First-principles data

Crystal  Space group  Functional  Result
YRhBi  F-43m  r2SCAN meta-GGA  permittivity at 633 nm (ε1) 8.6; permittivity at 633 nm (ε2) 11
LaMoBO6  P2_1  r2SCAN meta-GGA  electrons per atom (filled shells, B 2p) 1.1; band centre from the valence band top (filled shells, B 2p) -5.06 eV; electrons per atom (filled shells, O 2p) 4.8; band centre from the valence band top (filled shells, O 2p) -2.11 eV
C17H12Cl5N4Re  P-1  r²SCAN+rVV10  calculated least direct gap with spin-orbit coupling 1.30 eV
MgMnV4O12 (magnesium manganese vanadium oxide)  C2  r²SCAN+U  gap slope with pressure -72.6 meV/GPa; calculated gap slope with log volume 4.08 eV; calculated least direct gap slope with log volume 4.18 eV; log moment slope with log volume -0.13; hydrostatic bulk modulus 56.2 GPa